With rVV10, we obtain for a neutral vanadium vacancy (site 4 of 4) in MoV4SSe9 (space group R3m, rhombohedral) (45-atom host supercell) a N(E) within ~0.4 eV of EF of 0.465 states/eV per atom, a near-EF spin polarization of -12.94 % and a largest local magnetic moment (spin contribution) of 0.933 μB. Calculations on substitutional Ge on the P site in Ag2CuPS4 (space group I-4, tetragonal) (substituted fraction x = 1/4) with r²SCAN yield a lattice parameter a of 5.634 angstrom, a unit cell dimension c of 10.14 angstrom, an average distance from the impurity site to the 4 nearest atoms of 2.221 angstrom and a relative change in volume per atom of 1.277 %. Calculations on the (001) surface of InSn3Bi (space group P21/m) (8.7 Å film) with r²SCAN yield a N(E) within ~0.2 eV of EF of 0.507 states/eV per atom. Calculations on the (001) face of LaAuS2 (space group Pmma, orthorhombic) (11.5 Å thick layer) with HSE yield a γ_surf of 0.3 J/m^2. Calculations on the (010) surface of TaSn2 (space group Fddd) (4.9 Å film) with LDA yield an E_vac − EF of 4.2 eV. With r²SCAN, we obtain for substitutional Bi on the Sb site in Sr2ScSbO6 (space group C2/m, monoclinic) (substituted fraction x = 1/4) a theoretical largest gap near EF of 2.950 eV and a theoretical E_LUMO − E_HOMO of 2.950 eV. With r²SCAN, we obtain for the (100) surface of CoGe (space group Pnma) (5.4 Å film) a near-EF spin polarization of -18.01 % and a largest local magnetic moment (spin contribution) of 1.598 μB. With GGA-PBEsol, we obtain for a neutral Cu vacancy (site 4 of 7) in Cu14ZnGe (space group Amm2, orthorhombic) (48-atom supercell, elemental reference states) a formation energy of 1.1 eV. With HSE, we obtain for Ta2Ge (space group Pnma, orthorhombic) a N(E) within ~0.4 eV of EF of 0.288 states/eV per atom. With BEEF-vdW, we obtain for substitutional Ti on the Ca site (20-fold site) in CaNi2Ga (space group C2/m, monoclinic) (substituted fraction x = 1/9) (remark: doubtful: it includes the strain energy of another functional's geometry) a substitution energy E_sub of 1.3 eV. With MS0, we obtain for a free-standing 2D crystal of TeAsCl (space group P3m1, trigonal) (layer number N = 1) (remark: doubtful) an ionization potential (IP) of 5.5 eV. With r²SCAN, we obtain for Ti8GaC4 (space group I4/m) a N(E) within ~0.4 eV of EF of 0.552 states/eV per atom.